DFT results

Q: What does LDA give for a (11-20)-oriented KPtS6I surface (P312) (9.2-Å-thick slab) (remark: doubtful: the average over energy may be far from the value at the Fermi level itself, and can even change the other way)?
A: The mean density of states in a window of roughly ±0.2 eV centred on EF is 0.446 states/eV per atom.

Q: What does PBE give for a neutral Al-on-In antisite defect in ordered In0.5Al1.5O3 (R3) (40-atom cell, chemical potentials of the pure elements)?
A: The formation energy is -3.39 eV.

Q: What does r²SCAN give for HfPtSi2 (Pmc21)?
A: The mean density of states in a window of roughly ±0.2 eV centred on EF is 0.457 states/eV per atom.

Task: estimate the PBEsol result for ZrMn4Al8 (I4/mmm).
Answer: enthalpy of formation -0.36 eV atom⁻¹

Q: What does WC give for GaScPN (I-4m2) (remark: doubtful: it includes the strain energy of another functional's geometry)?
A: The mixing enthalpy with respect to P4/mmm GaScN2 and P4/mmm GaScP2 is 202.8 meV atom⁻¹.

Q: What does PBEsol give for a (111)-oriented cubic Li2S surface (13.1-Å-thick slab)?
A: The surface energy is 0.38 J m-2.

Q: What does PBE give for a (010)-oriented ZrTiNbN3 surface (Imm2) (6.6-Å-thick slab)?
A: The mean nearest-neighbour (NN) spacing is 2.127 Å, the distance between the top and bottom atomic planes of the slab is 4.633 Å and the separation of the closest pair of atoms is 2.021 Å.

Q: What does HSE06 give for the (001) surface of diamond-cubic Ge (Fd-3m) (17.3 Å film, hydrogen-capped)?
A: The calculated lowest direct bandgap is 1.119 eV.